DFT results

When Ca2RhAl in R3m is calculated with r2SCAN+rVV10, the mean net atomic charge of Ca from Bader analysis is 1.06 e, the mean net atomic charge of Rh from Bader analysis is -3.22 e and the mean net atomic charge of Al from Bader analysis is 1.10 e.

We ran r²SCAN on MnCu4 in I4/m and found that its NN Cu–Cu separation is 2.55 Å and its NN Mn–Cu separation is 2.57 Å.